crystal	space group	functional	result
Li2YbVF8	No. 82	r²SCAN+U	average volume per atom 10.6 Å³/atom
Co3IrSb12	No. 148	r²SCAN+SOC	r2SCAN band gap with spin-orbit coupling 0.16 eV
La2Ni3IrGa4	No. 115	DFT-r2SCAN	formation energy -0.63 eV/atom
Mn2Pd4GaSn	R-3m	DFT-r2SCAN	mean Bader atomic volume of manganese 11.2 Å^3; mean Bader atomic volume of palladium 17.9 Å^3; mean Bader atomic volume of gallium 12.8 Å^3; mean Bader atomic volume of tin 17.2 Å^3